{"formula": "interstitial Ti inside the layer in free-standing monolayer 2H-MoS2", "xc": "HSE06 hybrid DFT", "remark": "the same atoms are lower as another defect; such sites, shapes and spins missed their lab check", "total spin magnetisation (q = +1) [μB]": 3, "shortest Ti–S interatomic distance at charge +1 [Å]": 2.25, "net Bader charge of Ti in the +1 charge state [e]": 1.56, "total spin magnetisation (q = 0) [μB]": 2, "shortest Ti–S interatomic distance at charge 0 [Å]": 2.25, "net Bader charge of Ti in the 0 charge state [e]": 1.56}
{"formula": "Cu", "sg": "Fm3̄m", "case": "substitutional Al-Al pair on Cu sites, separated by 2.70 Å, their lattice sites by 2.53 Å, 4 host atoms adjacent to both, 108-site supercell", "xc": "r2SCAN meta-GGA", "relaxation volume change ΔV_rel on pairing [Å³]": 0.3, "maximum host-atom displacement [Å]": 0.05, "q_Bader(Al) [e]": 1.67, "minimum Al-Cu distance [Å]": 2.48, "Al off-site displacement [Å]": 0.09}
{"formula": "monoclinic (P21/c) Hf0.5Zr0.5O2 with Y on 6.25% of the cation sites and compensating vacancies on 1.56% of the O sites", "case": "clamped to the polar phase's (111) plane at +2% biaxial strain, in its own lowest orientation, one quasi-random Hf15Zr15Y2O63 cell", "xc": "r2SCAN meta-GGA", "remark": "not checked against measurements", "ε_r^S (static, mean)": 19.6, "static κ normal to the film at fixed strain, with the long axis about 55° and the 2-fold axis about 55° off the film normal and the normal in the obtuse angle": 20.1, "orientationally averaged ε_∞": 4.75, "smallest eigenvalue of the static ε_r tensor at zero strain change": 16.6, "middle principal static relative permittivity at fixed strain": 20.8, "largest eigenvalue of the static dielectric tensor at fixed strain": 21.4}
{"formula": "bare Mo(110)", "case": "Cl atom (bonded to 3 Mo of the surface; one of 2 alike) of reacted BCl3 (split into BCl (on Mo) and 2 × Cl (on Mo)), coverage 0.89 per nm²", "xc": "RPBE ΔSCF on r2SCAN+rVV10 geometries", "remark": "its lab check passed, but had no case like this; other products may be lower", "Cl 2p3/2 core-electron binding energy (CEBE) from E_F on a scale anchored to one measured line [eV]": 199.40}
{"formula": "anatase TiO2 with 2 La for Ti and 1 Mo for Ti in 8 formula units", "case": "lowest arrangement found, stress-free", "xc": "r2SCAN+rVV10", "remark": "this method missed its lab check; the rutile cell is partly reconstructed; the anatase cell is probably only metastable; the anatase cell is partly reconstructed; these methods wrongly put other TiO2 phases below rutile", "relative energy (rutile = 0) [meV per formula unit]": -135.0}
{"formula": "the gas-phase dissociation RhH(PF3)3⁻ → Rh(PF3)3⁻ + H", "xc": "ωB97M-V//ωB97X-D3(BJ)", "remark": "not checked against measurements", "fragmentation energy at 0 K [eV]": 1.96}
{"formula": "hydroxylated monoclinic ZrO₂(1̄11) with 2.3 terminal OH, 2.3 bridging OH and 2.3 H₂O per nm², with SiCl₄ adsorbed", "case": "molecularly adsorbed at 0.75 per nm²", "xc": "rev-vdW-DF2//r2SCAN+rVV10", "remark": "not checked against measurements; at best metastable, as a reacted form is lower in r2SCAN+rVV10; a bond of the surface opens", "binding energy to the surface (negative if bound) [eV]": -1.13}
{"formula": "exchange reaction SiCl₄(g) + Zn(C₂H₅)₂(g) → SiCl₃CH₂CH₃(g) + Zn(C₂H₅)Cl(g)", "xc": "PBE0-D3(BJ)//ωB97X-D3(BJ)", "remark": "not checked against measurements", "ΔH_r(T = 298 K) [kJ mol⁻¹]": -104.5}
{"formula": "amorphous InGaZnO₄ with 6.9×10¹⁴ OH/cm²", "case": "reaction Hf(NMe2)4 → Hf(NMe2)3* + NMe2* (Hf(NMe2)4 = tetrakis(dimethylamido)hafnium), supercell area of 1.16 nm²", "xc": "HSE06-D3(BJ)//r2SCAN+rVV10", "remark": "not checked against measurements; one patch of a glass that a learned potential made; the slab has a lower form", "energy change of reaction from isolated reactants to adsorbed products [eV]": -1.80}
{"formula": "hafnium oxide HfO₂", "sg": "Pca2₁", "case": "Be(Hf) defect", "xc": "r2SCAN meta-GGA", "remark": "this charge state isn't settled", "distance between Be and its nearest neighbor O in the +2 charge state [Å]": 1.63, "Δr(Be) from the lattice site, q = +2 [Å]": 0.94, "distance between Be and its nearest neighbor O in the +1 charge state [Å]": 1.60, "Δr(Be) from the lattice site, q = +1 [Å]": 0.94}
{"formula": "O vacancy close to the GaN(0001)/Al₂O₃ interface", "case": "0.8 Å into amorphous Al₂O₃ from interface 1 (Ga face, (0001), of GaN)", "xc": "HISS", "remark": "one site in one model; a metastable level in HSE06; a lower structure may be missing; the same calculation in HSE06 missed its lab check", "E(+2/+1) − E_V, with E_V of GaN [eV]": 2.66}
{"formula": "WF6 adsorbed on amorphous SiO2 with 2.1 OSiMe3 and 2.1 OH per nm²", "case": "coverage 0.69 per nm², intact", "xc": "r2SCAN+rVV10", "remark": "not checked against measurements; distant slab atoms move, so it may depend on the cell's size; one small patch, and a learned potential made the glass; the surface is metastable, as it has a lower form", "binding energy to the surface (negative if bound) [eV]": -0.65}
{"formula": "molybdenum nitride MoN", "sg": "Pnma", "case": "Si(Mo) defect", "xc": "r2SCAN meta-GGA", "remark": "not checked against measurements; the perfect host can distort, which makes this less sure; may not be converged with the cell's size", "dissolution energy of Si with elemental bulk Si and Mo as reference states [eV]": 1.91}
{"formula": "gaseous [GaF3]2", "case": "name: gallium trifluoride dimer", "xc": "binary-encounter-Bethe (BEB) theory on Hartree-Fock orbitals with an ωB97M-V threshold", "remark": "not checked against measurements; its ionization threshold is unsure", "Maxwellian EII rate coefficient at kT_e = 2 eV [m³/s]": 1.1e-17, "Maxwellian EII rate coefficient at kT_e = 3 eV [m³/s]": 2.4e-16, "Maxwellian EII rate coefficient at kT_e = 5 eV [m³/s]": 3.4e-15, "Maxwellian EII rate coefficient at kT_e = 10 eV [m³/s]": 3.3e-14}
{"formula": "amorphous oxide with a metal composition of In:Ga:Zn = 5:1:6", "case": "O atom (neighbours In at 2.08 Å (which has 5 O), Ga at 2.09 Å (5 O), In at 2.12 Å (5 O), Zn at 2.14 Å (5 O)), quenched structure 4, no defects, broadening of 1 eV, energy axis shifted so the ZnO peak matches experiment", "xc": "LAK with a full core hole on r2SCAN geometries", "remark": "such values missed their lab check; a learned potential made the glass", "oxygen K-edge XAS onset (0.25 Mb cross-section threshold) [eV]": 532.02, "O K-edge XAS centroid (528–548 eV) [eV]": 538.39, "energy position of peak 1 of 4 in the O K-edge X-ray absorption near-edge structure [eV]": 534.5, "energy of the 2nd of 4 peaks in the O K-edge XANES [eV]": 538.1, "position of the 3rd of 4 oxygen K-edge X-ray absorption peaks [eV]": 539.9, "position of the 4th of 4 absorption peaks at the O K edge [eV]": 544.6}
{"formula": "tantalum nitride Ta₄N₅", "sg": "I4/m", "case": "Cu(N) defect, energetically preferred site among the inequivalent ones", "xc": "PBEsol on r2SCAN geometries", "remark": "not checked against measurements", "dissolution energy of Cu with bulk Cu and N₂ as reference states [eV]": 3.70}
{"formula": "bare Ru(0001)", "case": "reaction SiMe3Cl → SiMe3* + Cl* (SiMe3Cl = chlorotrimethylsilane), 1.01 nm² cell", "xc": "r2SCAN+rVV10", "Bader net atomic charge of the reacting Ru at the saddle point [e]": -0.04, "Bader net atomic charge of the reacting Si at the saddle point [e]": 2.68, "Bader net atomic charge of the reacting Cl at the saddle point [e]": -0.63}
{"formula": "GeH4 adsorbed on hydroxylated hexagonal La2O3(0001), with 10.0 OH per nm²", "case": "coverage 0.83 per nm², intact", "xc": "RPBE-D3//r2SCAN+rVV10", "remark": "not checked against measurements; one of several forms of this termination; the surface is metastable, as it has a lower form", "binding energy to the surface (negative if bound) [eV]": -0.32}
{"formula": "loss of one H atom from adsorbed Ti(CH₃)₂ to the surface, forming Ti(CH₂)(CH₃)* and H*, on Al-terminated Al₃Ti(110)", "xc": "r2SCAN+rVV10//rev-vdW-DF2", "remark": "this method puts whole depositions too far uphill; may include the slab's own magnetism", "ΔE_rxn (species adsorbed separately) [eV]": 0.19}
{"formula": "adsorbed H₂O on an unsupported MoSe₂ monolayer", "case": "molecularly adsorbed at 0.66 per nm²", "xc": "r2SCAN+rVV10", "adsorbate net charge from Bader analysis [e]": -0.01, "VL shift upon adsorption [eV]": 0.21}
{"formula": "hexafluorobutadiene adsorbed on bare rutile SnO2(110)", "case": "molecularly adsorbed at 0.78 per nm²", "xc": "r2SCAN+rVV10", "remark": "electrons probably enter the slab's conduction band, so it's sensitive to the cell and method; a lower structure may have been missed", "shortest adsorbate–surface C–O distance [Å]": 1.36, "largest-magnitude change in C-C bond length on adsorption (signed) [Å]": 0.185, "largest change in d(C–F) from the free to the adsorbed molecule [Å]": 0.076}
{"formula": "hydrogen interstitial in an ruthenium(0001)/amorphous HfO₂/ruthenium(0001) stack", "case": "at a depth of 3.2 Å into the electrode from interface 1, 10.5×10¹³ cm⁻²", "xc": "r2SCAN meta-GGA", "remark": "one site in one model", "shortest bond length of the H atom, to Ru [Å]": 1.92, "Bader partial charge of H [e]": -0.24}
{"formula": "indium nitride InN", "sg": "P6₃mc", "case": "intrinsic I_1 fault on the (0001) plane, ε_⊥ = −3% (tension positive), energies as enthalpies at the resulting constant normal stress", "xc": "PBEsol on r2SCAN geometries", "remark": "not checked against measurements", "fault energy per unit area [mJ/m²]": 49.6}
{"formula": "gas-phase dissociative electron attachment e⁻ + RhCp(CO)(N2) → RhCp(N2)⁻ + CO", "xc": "r2SCAN-D4//ωB97X-D3(BJ)", "remark": "not checked against measurements", "0 K thermochemical limit for the reaction [eV]": 1.12}